Task: estimate the DFT-r2SCAN result for V2O5 (space group Fdd2) (remark: doubtful).
Answer: c lattice constant 5.527 Å

Q: What does MS-PBEl give for a V_P[0] center in Ti4C2SbP (space group P-6m2) (32-atom supercell)?
A: The density of states N(E) averaged over approximately EF ± 0.4 eV is 0.512 states/eV per atom.

Q: What does DFT-PBEsol give for the (0 0 1) layered perovskite Sr2RuO4 surface (space group I4/mmm) (19.0 Å thick film)?
A: The γ_surf is 0.75 J/m2.

Task: estimate the r2SCAN+D3(BJ)-ATM result for an O_F center (site 3 of 6) in a sheet of Nb2AgF12 (sublattice concentration 1/24) (remark: doubtful).
Answer: E_vac − EF 8.45 eV

Task: estimate the r2SCAN+SOC result for a Zn_Pt center in LaPtAl (space group Pnma) (sublattice concentration 1/8).
Answer: density of states N(E) averaged over approximately EF ± 0.4 eV 0.565 states/eV per atom

Task: estimate the OFR2 result for the (1 0 1) Ca2Ag surface (space group I4/mcm) (12.2 Å thick film) (remark: doubtful: it includes the strain energy of another functional's geometry).
Answer: γ_surf 0.59 J/m2

Q: What does AM05 give for Sr substituting for K in KAgCl3 (space group C2/c) (1 in 6) (remark: doubtful)?
A: The net spin magnetic moment per cell is 0.000 μ_B and the maximum site-projected spin moment is 0.000 μ_B.

Task: estimate the DFT-HSE06 result for a Si_Ge[0] center in Pt5NiGeSi2 (space group C2) (pure-element reservoirs, 36-atom supercell) (remark: doubtful: it includes the strain energy of another functional's geometry).
Answer: E_form -0.76 eV